| compound | system | functional | remark | result |
|---|---|---|---|---|
| bilayer of a-Hf$_{0.5}$Zr$_{0.5}$O$_{2}$ on top of a-SiO$_{2}$ | Zr atom (bonded to 1 H at 1.94 Å and 6 O at 2.13 to 2.67 Å; bonded to the added H; 5.5 Å into the amorphous Hf0.5Zr0.5O2 from the interface) at interstitial H (charge -2; spin moment 1 μB; 4.5 Å into the amorphous Hf0.5Zr0.5O2 from the interface) in a stack | PBEsol ΔSCF on HSE06 geometries | atoms' shifts narrowly missed their lab check; one small model of the interface; the mean of any spin-split line; includes a wider rearrangement of the stack | core-level Zr 3d binding-energy shift (relative to the mean line inside the amorphous Hf0.5Zr0.5O2 without the defect) -1.10 eV |
| bilayer of a-ZrO$_{2}$ on top of a-SiO$_{2}$ | Zr atom (bonded to 7 O at 1.97 to 2.55 Å; 2.8 Å from the defect's centre; 2.9 Å into the amorphous ZrO2 from the interface) at interstitial H (charge +1; 4.6 Å into the amorphous ZrO2 from the interface) in a stack | PBEsol ΔSCF on HSE06 geometries | atoms' shifts narrowly missed their lab check; one small model of the interface | core-level Zr 3d binding-energy shift (relative to the same atom without the defect) 0.38 eV; initial-state part of the Zr 3d shift (relative to the same atom without the defect) 0.36 eV; final-state (screening) part of the Zr 3d shift (relative to the same atom without the defect) 0.02 eV |